SrAuCuGe2 (#119), +2.25% (001) biaxial strain by HSE12 -> lowest zone-centre optic mode frequency (negative when imaginary) 34.78 cm⁻¹
ZnCdO2 (#123) by PBEsol+U (remark: without LO-TO splitting) -> maximum zone-center phonon frequency (no LO-TO splitting) 515 cm⁻¹
Sr2BaCd (#99) by GGA-PBEsol (remark: without LO-TO splitting) -> maximum zone-center phonon frequency (no LO-TO splitting) 100 cm⁻¹
Mg5ZnO6 (#187), under 8 GPa pressure by HSE06 -> computed E_gap 4.63 eV
Ba2ScSbO6 (#225), +1.5% (001) biaxial strain by GGA-PBEsol (remark: without LO-TO splitting) -> maximum zone-center phonon frequency (no LO-TO splitting) 723 cm⁻¹
antimony sulfochloride (#12) by HSE06+D3(BJ) -> computed minimum vertical band gap 2.366 eV
TaV2MoO6 (#146), under 5 GPa pressure by GGA-PBEsol (remark: doubtful: it relaxed to a cell whose proportions differ from the given one's by over 8%; without LO-TO splitting) -> maximum zone-center phonon frequency (no LO-TO splitting) 682 cm⁻¹
ZrTiPt2Si2 (#115), -1.5% (001) biaxial strain by HSE06 -> computed E_gap 1.59 eV
ScAl5N6 (#156) by GGA-PBEsol -> lowest zone-centre optic mode frequency (negative when imaginary) 86.45 cm⁻¹, average electronic part of the relative permittivity 5.088, orientation-averaged phonon thermal conductivity at 300 K 99.38 W/m·K, in-plane (⊥ c) lattice thermal conductivity at 300 K 130.7 W/m·K, direction-averaged lattice contribution to the thermal conductivity at 300 K with every element isotopically pure 99.47 W/m·K, orientationally averaged refractive index in the long-wavelength limit 2.256
CsNaPdH2 (I4mm), -1.5% biaxial strain in the (001) plane by GGA-PBEsol -> lowest zone-centre optic mode frequency (negative when imaginary) 21.85 cm⁻¹
aluminum phosphate (#4) by r²SCAN (remark: without LO-TO splitting) -> maximum zone-center phonon frequency (no LO-TO splitting) 1265 cm⁻¹
Ba3Mg3SbAs2H3 (#146) by N12 -> average electronic part of the relative permittivity 9.293, orientationally averaged refractive index in the long-wavelength limit 3.049, birefringence (ne − no) -0.211